crystal  symmetry  case  measured  method  remark  result
NdOBr  P4/nmm  -  -  MVS  -  largest local magnetic moment (spin contribution) 2.883 μB
Ba2CoB2O6  C2/m  (100) surface, 4.2 Å film  -  HSE  not the ground state  largest local magnetic moment (spin contribution) 2.670 μB
LiCrGe2O6  C2/c  (001) surface, 10.2 Å film  -  LDA+U  -  largest local magnetic moment (spin contribution) 2.839 μB
SiO2  Pmma  F substituting for O (site 2 of 4), 1 in 24  -  TASK  doubtful: the cell's symmetry or starting geometry may have kept it from a lower structure  largest local magnetic moment (spin contribution) 0.117 μB
CoB2SnO6  R-3  -  -  optB88-vdW  -  largest local magnetic moment (spin contribution) 2.618 μB
Chevrel phase CeMo6Se8  R-3  neutral Mo antisite on the Se site (3-fold site), 30-atom supercell  -  PBEsol+SOC  -  largest local magnetic moment (spin contribution) 0.722 μB; maximum on-site orbital magnetic moment (absolute value) 0.603 μB
indium manganese zirconium selenide In2MnZr2Se6  C2/m  (010)-oriented surface, slab thickness = 11.3 Å  -  GGA-PBEsol  -  largest local magnetic moment (spin contribution) 4.082 μB
nickel oxide NiO  R-3m  -  ordered moment = 2 μB (rhombohedral, for Ni, neutron diffraction)  GGA-PBEsol  -  largest local magnetic moment (spin contribution) 1.307 μB
CuSiO3  P21/m  -  -  r²SCAN+rVV10  not the ground state  largest local magnetic moment (spin contribution) 0.696 μB
Pb13SbSn2S16  P1  -  -  WC  doubtful  largest local magnetic moment (spin contribution) 0.049 μB
barium calcium iron oxide Ba3CaFe2O9  P-3m1  -  -  r²SCAN  -  largest local magnetic moment (spin contribution) 2.389 μB
ordered CaSe0.5Te0.5  P4/mmm  substitutional As impurity at the Se site, 25% As doping  -  RS-DDH  doubtful: differences from other cells or methods may come from unequal k-meshes, smearings or other settings  largest local magnetic moment (spin contribution) 0.565 μB